* monoclinic Ba2GaGe [No. 11]: r2SCAN magnitude of e²qQ/h at the Ge site 28.0 MHz, highest NQR transition frequency for Ge 4.47 MHz
* La3Ir2CuIn3 [P-62m]: r2SCAN magnitude of e²qQ/h at the Ir site 604 MHz, highest NQR transition frequency for Ir 302 MHz
* monoclinic Cs2HgSnI4 [No. 12]: r2SCAN+rVV10 magnitude of e²qQ/h at the Hg site 92.1 MHz, highest NQR transition frequency for Hg 51.8 MHz
* monoclinic Ag2FeSbO6 [No. 14]: r2SCAN+U magnitude of e²qQ/h at the Sb site 86.7 MHz, highest NQR transition frequency for Sb 23.5 MHz
* LaIr2Ge2 [I4/mmm]: r2SCAN magnitude of e²qQ/h at the Ir site 132 MHz, highest NQR transition frequency for Ir 66.1 MHz
* rhombohedral BaIr6Al12 [No. 166]: r2SCAN magnitude of e²qQ/h at the Ir site 182 MHz, highest NQR transition frequency for Ir 97.8 MHz
* tetragonal Ti2Mn2Ir2AlSi [No. 115]: r2SCAN magnitude of e²qQ/h at the Ir site 141 MHz, highest NQR transition frequency for Ir 71.2 MHz
* tetragonal LaIr2Zn4 [No. 136]: r2SCAN magnitude of e²qQ/h at the Ir site 532 MHz, highest NQR transition frequency for Ir 297 MHz
* CsHg2InBr8 [P-1]: r2SCAN+rVV10 magnitude of e²qQ/h at the Hg site 291 MHz, highest NQR transition frequency for Hg 156 MHz
* CsHgPdF5 [Imma]: r2SCAN magnitude of e²qQ/h at the Hg site 126 MHz, highest NQR transition frequency for Hg 65.5 MHz
* monoclinic Mg2Ir2Si3 [No. 12]: r2SCAN magnitude of e²qQ/h at the Ir site 209 MHz, highest NQR transition frequency for Ir 111 MHz
* tetragonal CaAuZnSi2 [No. 119]: r2SCAN magnitude of e²qQ/h at the Au site 165 MHz, highest NQR transition frequency for Au 82.4 MHz
* tetragonal Sr2Pt3AuSb4 [No. 115]: r2SCAN magnitude of e²qQ/h at the Au site 110 MHz, highest NQR transition frequency for Au 54.9 MHz
* TiAuSi [Pnma]: r2SCAN magnitude of e²qQ/h at the Au site 118 MHz, highest NQR transition frequency for Au 65.9 MHz
* tetragonal Au2HfGa [No. 139]: r2SCAN magnitude of e²qQ/h at the Hf site 363 MHz, highest NQR transition frequency for Hf 77.7 MHz
* triclinic Na2HgIn2I6 [No. 2]: r2SCAN+rVV10 magnitude of e²qQ/h at the Hg site 718 MHz, highest NQR transition frequency for Hg 365 MHz